DFT results

With PBEsol, we obtain for ordered Li4Sn0.5Ge0.5O4 (Amm2, No. 38) a ΔEf of -1.99 eV per atom.

With r2SCAN, we obtain for Al27Cu2Ni16 (C2/m, No. 12) (near configuration) a near-Fermi-level density of states (DOS, window half-width ≈ 0.4 eV) of 0.236 states/eV per atom and an E_int of the pair (< 0 for attraction) of 0.028 eV.

With optB86b-vdW, we obtain for Sb substituting for Si in Hf5Si3 (P63/mcm) (1 in 12) (remark: doubtful: it includes the strain energy of another functional's geometry) a substitution energy of 0.98 eV.

With HSE06, we obtain for a neutral Ir vacancy (site 1 of 2) in WFeIr6 (P4/mmm) (32-atom cell, from the pure elements) (remark: doubtful: it includes the strain energy of another functional's geometry) a formation energy of 3.33 eV.

Calculations on Ti4NbGe3 (101) (I4/mcm, No. 140) (slab thickness = 11.3 Å) with rev-vdW-DF2 yield a near-Fermi-level density of states (DOS, window half-width ≈ 0.2 eV) of 0.993 states/eV per atom.

Calculations on a Na_Zr center in ordered Hf0.5Zr0.5B2 (P6/mmm, No. 191) (on 1 of 4 sublattice sites) with HSEsol+SOC yield a near-Fermi-level density of states (DOS, window half-width ≈ 0.4 eV) of 0.117 states/eV per atom.

Calculations on Ca4GaP (P4/mmm, No. 123) with LDA yield a K0 of 38 GPa.

With PBEsol, we obtain for the (110) surface of Ca2Mg3Y (P4/mmm) (10.8 Å film) a near-Fermi-level density of states (DOS, window half-width ≈ 0.2 eV) of 1.011 states/eV per atom.

Calculations on a neutral V_O center (site 6 of 6) in MgCd3Zn2O6 (Cm, No. 8) (supercell of 24 atoms) with TM yield a calculated width of the largest electronic gap close to EF of 0.716 eV and a calculated electronic gap between occupied and empty levels of 0.716 eV.

With r2SCAN+rVV10, we obtain for CrMoCN (11-20) (P3m1, No. 156) (slab thickness = 5.6 Å) (remark: doubtful: it includes the strain energy of another functional's geometry) a surface formation energy of 2.88 J m-2.

With PET-OMat-S (machine-learned potential), we obtain for a neutral N vacancy (site 1 of 3) in Zr7CN6 (C2/m) (42-atom cell, from the pure elements) a formation energy of 3.29 eV.

Calculations on ordered Hg0.4Zn0.6Se (100) (Imm2, No. 44) (slab thickness = 6.2 Å) with r2SCAN yield a surface formation energy of 0.34 J m-2.

Calculations on Mg2Ir3Zn6 (100) (C2/m, No. 12) (slab thickness = 8.6 Å) with MS1 (remark: doubtful: it includes the strain energy of another functional's geometry) yield a surface formation energy of 1.54 J m-2.

Calculations on a neutral V_Ge center (10-fold site) in ordered TiSi0.5Ge1.5 (C222, No. 21) (supercell of 36 atoms) with r2SCAN yield a near-Fermi-level density of states (DOS, window half-width ≈ 0.4 eV) of 0.444 states/eV per atom.

Calculations on AcCuTeO6 (P312) with MACE-MPA-0 (machine-learned potential) yield a shear modulus (VRH average) of 39.94 GPa, a VRH Young's modulus of 107.0 GPa, a C11 of 187.0 GPa, a C12 of 97.94 GPa, a C13 of 72.87 GPa and a C33 of 153.8 GPa.

Calculations on a neutral Ag_S center (5-fold site) in Ag3Bi3ZrS8 (R-3m, No. 166) (30-atom supercell, elemental reference states) with SevenNet-0+D3(BJ) (machine-learned potential) yield a formation energy of 2.04 eV.

Calculations on a neutral V_Br center (site 2 of 2) in Fr4AuBr3 (Cmmm, No. 65) (supercell of 32 atoms) with r2SCAN+rVV10 yield a net spin magnetisation per cell of 1 μ_B and a maximum site-projected spin moment of 0.023 μ_B.

Calculations on a Sr_Nb center in 1T-NbSe2 (on 1 of 9 sublattice sites) with r2SCAN (remark: doubtful: it includes the strain energy of another functional's geometry) yield a substitution energy of 0.24 eV.

With HSE06, we obtain for Ag3PTe4 (100) (Pmn21, No. 31) (slab thickness = 8.7 Å) a CBM depth below vacuum of 3.25 eV.

With PBEsol, we obtain for Hf3NbAl2C2 (11-20) (P3m1, No. 156) (slab thickness = 8.0 Å) a near-Fermi-level density of states (DOS, window half-width ≈ 0.2 eV) of 0.624 states/eV per atom.

With r2SCAN, we obtain for a Mo_V center (site 2 of 2) in WV2IrO8 (Imm2, No. 44) (on 1 of 6 sublattice sites) a lattice parameter along the a axis of 6.559 angstrom, a length of lattice vector b of 6.691 angstrom, a unit-cell edge length c of 5.821 angstrom, a ⟨dNN⟩ (dopant site, 6-fold coordination) of 1.989 angstrom and a ΔV/V (per-atom volumes) of 1.004 %.

With HSE06, we obtain for In5GaN6 (R3, No. 146) a calculated width of the largest electronic gap close to EF of 0.990 eV and a calculated electronic gap between occupied and empty levels of 0.990 eV.

With PBEsol, we obtain for a neutral Ga-on-Ir antisite in Ti3Ir2CuGaAl2 (Amm2) (27-atom cell, from the pure elements) a formation energy of 1.39 eV.

Calculations on HfNb2VC4 (100) (I4/mmm, No. 139) (slab thickness = 4.4 Å) with HSE06 (remark: doubtful: it includes the strain energy of another functional's geometry) yield a surface formation energy of 1.63 J m-2.